Simulation summary

- CaZr(SO4)3 [R3c]: DFT (r2SCAN) electron mass (in the ab plane) 5.5 m_e, electron mass (along c) 4.1 m_e
- Ca2Cu2Al [C2/c]: DFT (r2SCAN) elastic constant (C44) 23.2 GPa, elastic constant (C55) 33.7 GPa, elastic constant (C66) 23.6 GPa, elastic constant (C15) -9.0 GPa, elastic constant (C25) -0.7 GPa, elastic constant (C35) -1.9 GPa
- KYMo2O8 [Pbcn]: DFT (r2SCAN) volume 15 Å³ per atom
- HfCuIn2 [P4/mmm]: DFT (r2SCAN) permittivity at 633 nm (ε1) 9.3, permittivity at 633 nm (ε2) 23
- ErW(CN)8·4H2O [P4/nmm]: r2SCAN+rVV10 electrons per atom (filled shells, Er 5d) 1.2, band centre from the valence band top (filled shells, Er 5d) -4.15 eV, electrons per atom (filled shells, W 5d) 4.4, band centre from the valence band top (filled shells, W 5d) -4.50 eV, electrons per atom (filled shells, C 2p) 2.5, band centre from the valence band top (filled shells, C 2p) -3.54 eV
- La12Ni6Te [Im-3]: DFT (r2SCAN) energy of formation -0.4 eV per atom
- Ba3WO6 [R-3]: DFT (r2SCAN) gap slope with pressure 17.9 meV/GPa, calculated gap slope with log volume -1.58 eV, calculated least direct gap slope with log volume -1.74 eV, hydrostatic bulk modulus 87.9 GPa
- K2Zn3SnAs4 [Cm]: r2SCAN+rVV10 mean Bader charge (K) 0.77 e, mean Bader charge (Zn) 0.54 e, mean Bader charge (Sn) 0.77 e, mean Bader charge (As) -0.98 e
- Sc7Mg2 [P-31m]: DFT (r2SCAN) energy of formation 0.0 eV per atom
- Mo6FeNi3N2 [P21]: DFT (r2SCAN) mean Bader charge (Mo) 0.74 e, mean Bader charge (Fe) 0.05 e, mean Bader charge (Ni) -0.47 e, mean Bader charge (N) -1.54 e
- CsBaAs3 [C2/m]: r2SCAN+rVV10 distance to the next valence band 0.80 eV
- Ni5Zn4 [I4/mmm]: DFT (r2SCAN) interband ε2 (3 eV) 10, interband ε2 (5 eV) 7.6